Q: What does PET-OMAD-S (machine-learned potential) give for Cs4Mg2SbAsI2 (P1)?
A: The mixing enthalpy with respect to Ima2 Cs2MgAsI and Ima2 Cs2MgSbI is -0.562 meV/atom.